Calculated properties

Cs4U3PuS8 (space group R-3m) by r2SCAN+rVV10 -> site-resolved magnetic moment (Pu) 4.92 μ_B